Simulation summary

When ordered Cd0.2Mg0.8S (No. 160) is calculated with PW91, the harmonic average of the effective mass of holes over crystal directions is 0.634 mₑ.